HfZrSnS2Te3Se (Cm, monoclinic) was studied in TM (remark: doubtful: it includes the strain energy of another functional's geometry), where its enthalpy of mixing ΔH_mix from the P1 end members HfZr2S2Te3Se and HfSn2S2Te3Se equals -10.24 meV atom⁻¹.